First-principles data

W in No. 229, in shear on (123) along [11-1], other stresses relaxed; DFT-r2SCAN; d(W–W) (most elongated W–W bond, shear strain γ = 17.5%) 2.984 Å; d(W–W) (most elongated W–W bond, shear strain γ = 21%) 3.035 Å; d(W–W) (most elongated W–W bond, shear strain γ = 22.5%) 3.056 Å; d(W–W) (most elongated W–W bond, shear strain γ = 24.5%) 3.080 Å; d(W–W) (most elongated W–W bond, shear strain γ = 28%) 3.114 Å